First-principles data

reaction WCl(OH)⁺(g) → W(OH)(g) + Cl⁺(g)
functional: ωB97M-V//ωB97X-D3(BJ)
remark: not checked against measurements; a ground state's spin is unsure
dissociation energy at 0 K: 10.18 eV

AlMe3-adsorbed Si(110) slab with one H atom on each top Si atom, undissociated, 0.80 molecules/nm²
functional: ωB97M-V//r2SCAN+rVV10
remark: not checked against measurements
adsorption energy with respect to half a free trimethylaluminium dimer: -0.02 eV

the reaction PhEt* → cyclo[C(CHCH3)CHCHCHCHCH]* + H* on Ru(0001), PhEt: ethylbenzene
functional: rev-vdW-DF2
remark: this method missed its lab check
forward barrier Ea,fwd, referenced to the adsorbed reactant: 0.17 eV
saddle-point energy with respect to the gaseous reactant: -2.45 eV

ion-pair process e⁻ + SiH₃(NC₄H₈)(g) → SiH₃⁻(g) + NC₄H₈⁺(g, rearranged) + e⁻, ligand: pyrrolidino
functional: ωB97M-V//ωB97X-D3(BJ)
remark: not checked against measurements
thermodynamic threshold energy at 0 K: 7.54 eV

product complex of the gas-phase protolysis Rh(cod)Cp + N2H4 → Rh(NH2NH)(cod) + CpH, singlet; cod: 1,5-cyclooctadiene
functional: ωB97X-D3(BJ)
Rh–C separation for the bond that undergoes scission in the reaction: 2.22 Å
Rh–C Mayer BO (bond cleaved in the reaction): 1.05
H–N separation for the bond that undergoes scission in the reaction: 2.61 Å
H–N Mayer BO (bond cleaved in the reaction): 0.00
Rh-N internuclear distance for the bond formed in going from reactants to products: 2.00 Å
bond order (Mayer) of the Rh–N bond formed on going from reactants to products: 1.14

gas-phase reaction [AlEtCl2]2 → 2 AlEtCl2
functional: a collision-limit estimate on ωB97M-V//PBE0-D3(BJ)
remark: not checked against measurements
upper limit of log10 k∞ (k∞ in s⁻¹) at 200 °C: 5.4
upper limit of log10 k∞ (k∞ in s⁻¹) at 300 °C: 7.9
upper limit of log10 k∞ (k∞ in s⁻¹) at 400 °C: 9.7

overlayer of I atoms on hexagonal MoSi₂(101̄1) (Si termination), surface cell area 1.07 nm²
functional: RPBE//rev-vdW-DF2
remark: not checked against measurements; the surface itself rearranges
average formation energy per adsorbate at a coverage of 7.5 nm⁻², relative to gas-phase I2: -0.56 eV
average formation energy per adsorbate at a coverage of 8.4 nm⁻², relative to gas-phase I2: -0.45 eV

a-InGaZnO (In:Ga:Zn = 4:1:1), In atom (bonded to 5 O at 2.08 to 2.17 Å) (the lower in coupling of 2 such), pristine structure from quench run 2
functional: HSE06 on r2SCAN geometries
remark: such values missed their lab check, which had only other elements; a learned potential made the glass; the sign means little, as η is near 1
¹¹⁵In quadrupole coupling C_Q (eQV_zz/h): 105 MHz

aqueous half-reaction [VO(H2O)5]²⁺ + e⁻ ⇌ [V(OH)2(H2O)4]⁺
functional: ωB97M-V/C-PCM//B3LYP-D4 with no outer waters and a literature proton hydration energy
remark: the same calculation in ωB97M-V/SMD missed its lab check
E° vs SHE: 0.94 V

trigonal lithium metaniobate, antimony at the niobium position (Sb_Nb)
functional: DFT-r2SCAN
remark: this charge state isn't settled
dNN(Sb–O) at q = 0: 1.94 Å
off-centre displacement of the Sb atom at charge 0: 0.09 Å
dNN(Sb–O) at q = -2: 2.11 Å
off-centre displacement of the Sb atom at charge -2: 0.01 Å

SiCl3OCH(CH3)2 adsorbed on Si-terminated C49-TiSi2(021) (axes a < c < b)
functional: r2SCAN+rVV10//rev-vdW-DF2
remark: the same calculation in rev-vdW-DF2 missed its lab check on binding energies
Gibbs adsorption energy within the harmonic approximation at 200 °C and 10 Pa: 0.76 eV
Gibbs adsorption energy within the harmonic approximation at 300 °C and 10 Pa: 1.02 eV
Gibbs adsorption energy within the harmonic approximation at 400 °C and 10 Pa: 1.27 eV

gas-phase reaction e + Si(SiH₃)F₃ → SiH₃⁺ + SiF₃ + 2e
functional: PBE0-D3(BJ)//ωB97X-D3(BJ)
remark: not checked against measurements
thermodynamic threshold energy at 0 K: 11.65 eV

La–W pair (neutral atoms, isolated), head-on impact, CM-frame energies, lowest electronic state obtained
functional: scalar-relativistic MP2
remark: not checked against measurements; lacks spin-orbit coupling, which matters here
internuclear separation at closest approach for E = 30 eV: 1.484 Å
internuclear separation at closest approach for E = 100 eV: 1.242 Å

tetragonal Ge₃Mo₅ [I4/mcm], geometry optimized at the r²SCAN level
functional: HSE06 + Boltzmann transport with a constant mean free path
remark: the same calculation in r2SCAN missed its lab check
ordinary low-field Hall coefficient RH for B ∥ a at 295 K (negative for electrons): -5.22 ×10⁻¹⁰ m³/C
low-field ordinary Hall coefficient RH at 295 K for B ∥ c: 1.99 ×10⁻¹⁰ m³/C
low-field ordinary Hall constant at 295 K, averaged over field directions (positive if hole-like): -2.82 ×10⁻¹⁰ m³/C

GaAs (F-43m) with S replacing 3.12% of the As atoms (6.9×10²⁰ cm⁻³), neutral dopants in a periodic supercell, undoped r2SCAN lattice parameters, without SOC
functional: HSE06 on r2SCAN geometries
remark: not checked against measurements
carrier group velocity at the Fermi surface divided by that of the pristine host band, corrected for the array's zone folding: 0.94
spectral weight of the unfolded band at the Fermi surface: 72 %
S character of the band at the Fermi surface: 5.7 %
projected weight of the undoped band on the atom to be replaced, at the Fermi surface: 1.3 %

gas-phase oxygen transfer Ru(PhEt) + N2O → RuO(PhEt) + N2, PhEt: ethylbenzene
functional: PW6B95-D3(BJ)//ωB97X-D3(BJ) (ωB97X-V for some structures)
remark: the same calculation in ωB97M-V missed its lab check on activation energies; a lower saddle may exist
relative enthalpy of the triplet transition state for step 2 of 2 at 298 K (separated reactants = 0): -71.0 kJ mol⁻¹

gas-phase reaction Si(iPr)F3 → SiF3 + iPr
functional: a collision-limit estimate on ωB97M(2)//PBE0-D3(BJ)
remark: not checked against measurements
upper limit of log10 k∞ (k∞ in s⁻¹) at 200 °C: -24.0
upper limit of log10 k∞ (k∞ in s⁻¹) at 300 °C: -16.4
upper limit of log10 k∞ (k∞ in s⁻¹) at 400 °C: -11.0

CsCl-type RuAl(110) / Si (7.9 atoms/nm²) / CsCl-type RuAl(110) stack, lower layer first, close-packed rows parallel
functional: DFT-r2SCAN
remark: an idealized interface
average Bader charge per Si atom in the interlayer: 0.55 e
minimum Si-Al distance: 2.58 Å
minimum Si-Ru distance: 2.39 Å

Pca2_1 ZrO₂ (010) slab in vacuum (6 cation layers), bare 2×1 slab, polar axis along c
functional: r2SCAN+rVV10
remark: not checked against measurements
effective coordination number in cation layer 1 from the surface, averaged over both faces: 5.1
effective coordination number in cation layer 2 from the surface, averaged over both faces: 6.5
effective coordination number in cation layer 3 from the surface, averaged over both faces: 6.7

cubic iridium [Fm3̄m], free-standing 3.11 nm thick (111) film, thickness: 14 atomic layers, adsorbate: H (ordered, top side only), coverage: 7.8 atoms/nm²
functional: DFT-r2SCAN
N(EF) per atom of the conductor: 0.980 states/(eV atom)

bare Ru(0001) surface against a hydroxylated ZrO₂(1̄11) surface of the monoclinic phase, with 4.5 bridging OH per nm², initial uptake of bis(ethylcyclopentadienyl)ruthenium after the inhibitor butylphosphonic acid (100 Pa; a full layer wherever it stays), precursor gas at 10 Pa
functional: transition-state theory on optB88-vdW//r2SCAN+rVV10 (no better than guessing on published processes)
remark: r2SCAN+rVV10 missed its lab check on sticking probabilities; first steps on ideal surfaces, not a film's selectivity; this approach missed its lab check on selectivity; uptake on Ru(0001) may be too low; uptake on ZrO2 may be too low
log10(R_Ru(0001)/R_ZrO₂) for uptake at 150 °C: -52.0
log10(R_Ru(0001)/R_ZrO₂) for uptake at 250 °C: -42.3

bare (110) face of molybdenum, MoCl5 adsorbed on a full inhibitor layer of acetone (bound by acetone → C3H5O* + ½ H2; 4.6 per nm²), at a gas pressure of 10 Pa, in a 1.54 nm² simulation cell
functional: transition-state theory on rev-vdW-DF2//r2SCAN+rVV10
remark: not checked against measurements; each molecule is taken to wait as the bound ion; the adsorbed precursor is ionized, so this holds only at about one per cell; with estimated vibrations
log₁₀ of the equilibrium fractional surface coverage of the undissociated molecule at 400 °C, reactions excluded: -3.0

β-Si3N4 [P63/m], Ca on Si's site, charge -2, no free-carrier scattering, averaged over directions
functional: PBEsol (partly with r2SCAN force constants) + T-matrix and Boltzmann transport
remark: the same calculation in r2SCAN missed its lab check on dopants that give free carriers; the defect's scattering is probably a little low; this method makes the pure crystal's conductivity far too high
κL at 300 K with 1 × 10¹⁷ defects/cm³: 162 W/mK
300 K lattice thermal conductivity at a defect density of 1E18 cm-3: 154 W/mK
kL (300 K, defect conc. 1e19 cm⁻³): 114 W/mK
lattice thermal conductivity κL (300 K, 1e20 defects/cm³): 48.2 W/mK

monoclinic hafnium(IV) oxide, vacancy-niobium pair (Vac_O–Nb_Hf), O sublattice position coordinated by 4 Hf atoms, mean separation 2.20 Å, total spin magnetization 2 μB (charge state -1), 1 μB (charge state -2)
functional: DFT-r2SCAN
remark: this method missed its lab check
(-/2-) charge transition level above the VBM: 4.51 eV
(-/2-) charge transition level below the CBM: 0.07 eV

HF adsorbed on bare GaP(110), coverage 0.80 per nm², intact
functional: r2SCAN+rVV10
shortest bond length between an F atom of the adsorbate and an Ga atom of the surface: 2.25 Å
largest Δd(F-H) on adsorption: 0.055 Å

the aqueous reaction H2O2 + H16GeSi9 (SMILES [SiH2]1[SiH]2[SiH2][SiH]3[SiH2][SiH]1[SiH2][SiH]([SiH2]2)[GeH2]3) → H2O + H16GeOSi9 (SMILES [O]1[GeH2][SiH]2[SiH2][SiH]3[SiH2][SiH]1[SiH2][SiH]([SiH2]3)[SiH2]2), undissociated molecules at 1 mol/L in pure water, no explicit solvent
functional: ωB97M-V/SMD//B3LYP-D4
remark: checked against only a few measurements
Gibbs free energy of reaction at 25 °C: -392.1 kJ mol⁻¹
ΔE_rxn (electronic): -405.0 kJ mol⁻¹

cubic elemental rhodium [Fm3̄m], free-standing 1.76 nm thick (111) film, conduction along [12̄1] at 300 K, 8 atomic planes thick
functional: PBEsol + non-self-consistent spin-orbit coupling on rescaled r2SCAN geometries
remark: not checked against measurements; the relaxation wasn't fully converged; functionals differ widely on its moments
conductance per unit width in the ballistic limit: 38.8 G₀/nm
ballistic conductance normalised to cross-sectional area: 1.72 ×10¹⁵ S/m²
ballistic conductance per area normalized to the bulk value: 0.756
bulk-normalized conductivity (CRTA, same τ as bulk): 0.632

one Cu atom on free-standing monolayer 1H-TaS2 with two S vacancies, one in each face and as close as they can be, where it lands
functional: rev-vdW-DF2
Cu Bader charge: -0.19 e
m_Hirshfeld(Cu): 0.06 Bohr magnetons
total magnetic moment: 1.14 Bohr magnetons
shortest Cu-Ta distance: 2.64 Å

Si–N bond cleavage in Si(CH₂SiH₃)(OH)₂-NHSiH₃ (a cluster model of SiCN) by OH⁻ in aqueous solution, 3 additional explicit water molecules, 1 M etchant, associative mechanism
functional: PBE0-D3(BJ)/SMD//B3LYP-D4
remark: this method missed its lab check
complexation free energy at 25 °C (reactant complex minus separated reactants): -11.6 kJ mol⁻¹
activation free energy from the separated reactants to the first transition state (Si–O bond formation) at 25 °C: 58.0 kJ mol⁻¹
Gibbs energy of the addition intermediate at 25 °C measured from the isolated reactants: 34.3 kJ mol⁻¹
ΔG‡ of the second TS (Si–N scission with H transfer, 25 °C) measured from the separated reactants: 62.7 kJ mol⁻¹
Gibbs free energy of the product complex relative to the separated reactants at 25 °C: -39.7 kJ mol⁻¹

gas-phase reaction NH3 → NH2 + H
functional: ωB97M-V//PBE0-D3(BJ)
remark: not checked against measurements
bond strength as the dissociation enthalpy at T = 298 K: 448.1 kJ mol⁻¹
Gibbs free energy of reaction at 298 K and 1 bar: 413 kJ mol⁻¹
Gibbs free energy of reaction at 500 K and 1 bar: 389 kJ mol⁻¹
Gibbs free energy of reaction at 700 K and 1 bar: 363 kJ mol⁻¹

amorphous In-Zn-O with In:Zn = 1:2, O atom (bonded to 3 In and 1 Zn; 1.74 Å from the defect) at interstitial H (charge -1; as a hydroxyl; nearest metals Zn at 2.4 Å, Zn at 2.5 Å, In at 2.6 Å, In at 2.6 Å and In at 2.8 Å)
functional: DFT-r2SCAN
remark: not checked against measurements; a learned potential made the glass; it may ionize in a larger cell; metals trap two of the electrons, and in HSE06 such forms are almost never as stable as charge +1; includes a lasting rearrangement of the glass; without the cell's charged background, about 0.2 eV higher per unit of positive charge; with the core hole its sign may differ
initial-state O 1s core-level binding energy shift relative to the O average in the defect-free film: 0.02 eV
O 1s binding energy shift in the initial-state approximation, relative to the same atom without the defect: 0.22 eV

Cu₂O(100) model of the Cu native oxide, with 5.6 bridging OH sites per nm², reaction O-H* + Mo(NtBu)2(NMe2)2 → O-Mo(NtBu)(NHtBu)(NMe2)2* (Mo(NtBu)2(NMe2)2 = bis(tert-butylimido)bis(dimethylamido)molybdenum), 1.43 nm² supercell
functional: rev-vdW-DF2//r2SCAN+rVV10
remark: r2SCAN+rVV10 missed its lab check on barriers; a higher saddle may lie on the way; an unconfirmed saddle
Ea from the adsorbed state: 0.79 eV
transition-state energy relative to the separated reactants: -0.24 eV